Simulation summary

Task: estimate the r²SCAN+rVV10 result for a substrate-free film of 4 cation layers cut parallel to (110) from crystalline TiO2 of the α-PbO2 structure type (Pbcn) (4.5 x 5.5 x 4.9 Å reference cell for hkl, uncovered surfaces) (remark: not checked against measurements).
Answer: in-plane surface stress τ in the direction of the 4.88 Å cell vector (positive in tension) -4.91 N/m, surface stress component perpendicular to the 4.88 Å axis (positive in tension) -2.25 N/m and absolute shear surface stress along the 4.88 Å lattice vector 0.00 N/m